First-principles data

TiO2(101) (anatase, clean surface), S atom (bonded to H and C, and to Ti of the surface) of intact adsorbed EtSH, adsorbed at a surface density of 0.86 × 10¹⁴ per cm² by HSE06 ΔSCF on r²SCAN+rVV10 geometries (remark: its lab check passed, but had no case like this) => BE(S 2p3/2) relative to E_vac of the surface prior to adsorption (single-line experimental calibration) 169.06 eV
monoclinic HfO2(-111) fluorinated to 18.3 F atoms/nm², S atom (bonded to 2 H, and to Hf of the surface) of intact adsorbed H2S, adsorbed at a surface density of 0.76 × 10¹⁴ per cm² by PBEsol ΔSCF on r²SCAN+rVV10 geometries (remark: its lab check passed, but had no case like this; the surface is metastable, as it has a lower form; a bond of the surface opens) => BE(S 2p3/2) relative to E_vac of the surface prior to adsorption (single-line experimental calibration) 170.41 eV
(10-10) surface of GaN with one NH2 group bound to each outermost gallium atom and one hydrogen atom to each outermost nitrogen atom, S atom (in SH; bonded to H, and to Ga of the surface; accepting 2 H bonds from N, donating an H bond to N) of the adsorbed product of the step NH2* + H2S → SH* + NH3, adsorbed at a surface density of 1.01 × 10¹⁴ per cm² by r²SCAN ΔSCF on r²SCAN+rVV10 geometries (remark: its lab check passed, but had no case like this; the product may have lower forms) => BE(S 2p3/2) relative to E_vac of the surface prior to adsorption (single-line experimental calibration) 166.12 eV